Computed values

According to hybrid DFT (HSE06), Hf on Al's site in alpha-Al2O3 (R-3c) (charge 0, spin 1/2, about C3 symmetry, nucleus: Al with 6 O at 1.85 to 1.99 Å, 5.02 Å from the atom with the most spin, mean of 3 alike) has a ²⁷Al nuclear quadrupole coupling constant (NQCC) of 2.49 MHz, an asymmetry parameter η of 0.19 and a spin density integrated over the atom's Voronoi cell of 0.001 electrons.
At the r2SCAN ΔSCF on r2SCAN+rVV10 geometries level, a C atom (in C2F4; bonded to 2 F and C, and to O of the surface) of reacted C2F4 (turned into C2HF4O (with OH from the slab, on Si)) on α-cristobalite SiO₂(101) slab with single (Q3) silanols at a coverage of 4.9 nm⁻² (0.61 nm⁻² coverage) (remark: not checked against measurements; other products may be lower) shows a C 1s binding energy shift relative to C bonded to 2 F and C in gas-phase C₂F₄ of 0.62 eV, a C 1s chemical shift in the initial-state approximation, referenced to carbon bonded to 2 F and one C in the free C₂F₄ molecule of 1.33 eV and a final-state contribution to the C 1s core-level shift relative to C bonded to 2 F and C in gas-phase C₂F₄ of -0.71 eV.
According to a collision-limit estimate on r2SCAN-D4//PBE0-D3(BJ), the gas-phase reaction FeCp(SiH3)(CO)2 → FeCp(SiH3)(CO) + CO (remark: not checked against measurements; a ground state's spin is unsure) has a maximum possible log10 k∞ at 200 °C, k∞ in s⁻¹ of -6.1, a maximum possible log10 k∞ at 300 °C, k∞ in s⁻¹ of -1.6 and a maximum possible log10 k∞ at 400 °C, k∞ in s⁻¹ of 1.5.
According to RPBE//rev-vdW-DF2, SiBr₃I_ads → SiBr₂I_ads + Br_ads on silicon-terminated tetragonal MoSi₂(112) (remark: not checked against measurements; an adsorbate has partly split) has a reaction energy at infinite separation of the adsorbed species of -1.47 eV.